When tetragonal Zr$_{5}$Hg (space group P4/mmm, tetragonal) is calculated with rev-vdW-DF2, the density of states within about 0.2 eV of the Fermi level is 1.096 states/eV per atom.
We ran r2SCAN+D3(BJ)-ATM on tetragonal V$_{3}$S$_{2}$ (space group I4/mmm, tetragonal) and found that its density of states within about 0.2 eV of the Fermi level is 0.665 states/eV per atom.
When Pd2AuZn3 (space group P4/mmm) (at 10 GPa) is calculated with HISS, the density of states within about 0.2 eV of the Fermi level is 0.181 states/eV per atom.
We ran LDA on cubic Be$_{5}$Pd (space group F$\bar{4}$3m, cubic) and found that its density of states within about 0.2 eV of the Fermi level is 0.134 states/eV per atom.
When orthorhombic Zr$_{2}$V$_{2}$C$_{3}$Si (space group Imm2, orthorhombic) (lattice parameters set to Zr$_{2}$Ta$_{2}$C$_{3}$Si values) is calculated with BEEF-vdW, the density of states within about 0.2 eV of the Fermi level is 0.512 states/eV per atom.
When Al4N2PSb (space group Pm) (+1.5% uniaxial strain along [001]) is calculated with BLYP, the density of states within about 0.2 eV of the Fermi level is 0.121 states/eV per atom, the energy relative to the unstrained cell is 1.300 meV/atom and the uniaxial stress, positive in tension is 1.711 GPa.
We ran PBEsol+D3 on Ni2In-type Mg$_{2}$Sn and found that its density of states within about 0.2 eV of the Fermi level is 0.403 states/eV per atom.
When InAlO3 (space group Pm-3m) is calculated with GGA-PBEsol, the density of states within about 0.2 eV of the Fermi level is 0.284 states/eV per atom, the shear modulus (Hill average) is 88.76 GPa, the Young's modulus (Hill average) is 231.1 GPa, the elastic constant C11 is 294.6 GPa, the elastic constant C12 is 144.5 GPa and the elastic constant C44 is 99.30 GPa.
When SrMgGa4 (space group P-6m2) is calculated with r²SCAN, the density of states within about 0.2 eV of the Fermi level is 0.241 states/eV per atom, the Drude plasma energy (mean over directions) is 3.861 eV, the Drude plasma energy (in the basal plane) is 3.961 eV, the Drude plasma energy (along c) is 3.653 eV, the resistivity times mean free path, ρλ (mean over directions) is 23.54 10⁻¹⁶ Ω m² and the resistivity times mean free path, ρλ (in the basal plane) is 21.77 10⁻¹⁶ Ω m².
When monoclinic TaNb (space group P2$_{1}$/m, monoclinic) is calculated with r²SCAN, the density of states within about 0.2 eV of the Fermi level is 1.331 states/eV per atom, the mean Fermi velocity is 4.176 10⁵ m/s, the Drude plasma energy (mean over directions) is 7.414 eV and the resistivity times mean free path, ρλ (mean over directions) is 5.215 10⁻¹⁶ Ω m².
When orthorhombic LaAuGaAl$_{2}$ (space group Imm2, orthorhombic) is calculated with GGA-PBEsol, the density of states within about 0.2 eV of the Fermi level is 0.258 states/eV per atom, the shear modulus (Hill average) is 47.01 GPa, the Young's modulus (Hill average) is 120.5 GPa, the Drude plasma energy (mean over directions) is 4.112 eV, the resistivity times mean free path, ρλ (mean over directions) is 21.92 10⁻¹⁶ Ω m² and the Poisson's ratio (Hill average) is 0.282.
When tetragonal CuBiOTe (space group P4/nmm, tetragonal) (+1.5% uniaxial deformation along [100]) is calculated with WC, the density of states within about 0.2 eV of the Fermi level is 0.117 states/eV per atom.
We ran GGA-PBEsol on rhombohedral BaZn$_{3}$Si (space group R3m, rhombohedral) and found that its density of states within about 0.2 eV of the Fermi level is 0.487 states/eV per atom.
We ran GGA-PBEsol on orthorhombic CrAg$_{5}$ (space group Cmmm, orthorhombic) and found that its density of states within about 0.2 eV of the Fermi level is 0.358 states/eV per atom, its spin polarisation near the Fermi level is -9.99 %, its shear modulus (Hill average) is 37.82 GPa, its Young's modulus (Hill average) is 102.2 GPa, its Poisson's ratio (Hill average) is 0.352 and its longitudinal speed of sound in a polycrystal is 4.081 km/s.
When orthorhombic NbP (space group Pnma, orthorhombic) (lattice parameters set to WP values) is calculated with LDA, the density of states within about 0.2 eV of the Fermi level is 0.341 states/eV per atom.
We ran OFR2 on beta-Sn (+1.6% biaxial strain parallel to (100), zero out-of-plane strain) and found that its density of states within about 0.2 eV of the Fermi level is 0.477 states/eV per atom, its mean Fermi velocity is 12.34 10⁵ m/s, its energy relative to the unstrained cell is 4.622 meV/atom and its mean in-plane stress, positive in tension is 1.814 GPa.
When tetragonal Al$_{2}$NP (space group P$\bar{4}$m2, tetragonal) is calculated with TASK (remark: doubtful: the average over energy may be far from the value at the Fermi level itself, and can even change the other way), the density of states within about 0.2 eV of the Fermi level is 0.052 states/eV per atom.
We ran r2SCAN+rVV10 on monoclinic Cu$_{2}$Al$_{5}$ (space group C2/m, monoclinic) and found that its density of states within about 0.2 eV of the Fermi level is 0.320 states/eV per atom.
We ran GGA-PBEsol on hexagonal Hf$_{6}$NiGe$_{2}$ (space group P$\bar{6}$2m, hexagonal) (+0.5% uniaxial deformation along [0001]) and found that its density of states within about 0.2 eV of the Fermi level is 0.916 states/eV per atom, its energy relative to the unstrained cell is 0.194 meV/atom and its uniaxial stress, positive in tension is 0.512 GPa.
When monoclinic Na$_{2}$NiZnO$_{4}$ (space group P2/m, monoclinic) (uniaxial strain ∥ [100]: +2.4%, transverse dimensions constant) is calculated with vdW-DF-C09, the density of states within about 0.2 eV of the Fermi level is 0.306 states/eV per atom.
When orthorhombic LaZnSi (space group Imma, orthorhombic) is calculated with HSE, the density of states within about 0.2 eV of the Fermi level is 0.389 states/eV per atom.
We ran GGA-PBEsol on tetragonal Ag$_{2}$CuGeS$_{4}$ (space group I$\bar{4}$, tetragonal) (lattice parameters set to Ag$_{2}$CuSiS$_{4}$ values) and found that its density of states within about 0.2 eV of the Fermi level is 0.643 states/eV per atom.
When trigonal BaCaCu$_{2}$Ga$_{2}$ (space group P$\bar{3}$m1, trigonal) is calculated with r2SCAN+D3(BJ)+SOC, the density of states within about 0.2 eV of the Fermi level is 0.771 states/eV per atom.
When orthorhombic SrLaSi$_{2}$ (space group Pmc2$_{1}$, orthorhombic) is calculated with WC, the density of states within about 0.2 eV of the Fermi level is 0.816 states/eV per atom.